Computed values

We ran PBEsol on Sn3SiGe4C8 (Fmm2) and found that its E_f is 0.48 eV per atom.

When BaScCuSe3 (P21/m) is calculated with LAK (remark: doubtful: it includes the strain energy of another functional's geometry), the E_f is -1.64 eV per atom.

We ran PET-OMat-S (machine-learned potential) on BiSc8SbTe6 (Fmm2) and found that its E_f is -1.09 eV per atom.

When CaAu2AgAl2 (P-3m1) is calculated with HSE06 (remark: doubtful: it includes the strain energy of another functional's geometry), the E_f is -0.51 eV per atom.

When Sn3Rh2 (P63/mmc) is calculated with PBEsol, the E_f is -0.42 eV per atom.

When InAu3Sb2 (I4/mmm) is calculated with MACE-MPA-0 (machine-learned potential), the E_f is -0.10 eV per atom.

When Co4Se5S3 (R3) is calculated with SCAN (remark: doubtful: it includes the strain energy of another functional's geometry), the E_f is -0.30 eV per atom.

We ran PBEsol on TiZr2Hf3Ge3 (Amm2) and found that its E_f is -0.70 eV per atom.

When ReRa2AgS5O (I4mm) is calculated with PBEsol, the E_f is -1.01 eV per atom.

We ran SCAN on Pd2Bi2TeSe (P21) (remark: doubtful: it includes the strain energy of another functional's geometry) and found that its E_f is -0.35 eV per atom.

When ordered Ba0.5Sr0.5Cd2 (F-43m) is calculated with r²SCAN, the E_f is -0.32 eV per atom.

We ran r²SCAN on Si3Ge2Sn (Cm) and found that its E_f is 0.07 eV per atom.